{"compound": "MoO2I(ads) → MoO2(ads) + I(ads) on the Mo(321) surface", "method": "r2SCAN+rVV10//rev-vdW-DF2", "remark": "the same calculation in rev-vdW-DF2 missed its lab check", "E_TS − E_IS, with the adsorbed reactant as initial state [eV]": 0.10}